Formula & Space group & Case & Method & Electron affinity [eV] & measured \\
\hline
B1 N1 & Fmm2 & sheet, 1 layer & PBE & 1.15 & B1 N1 (cubic, F-43m): electron affinity = -0.3 eV \\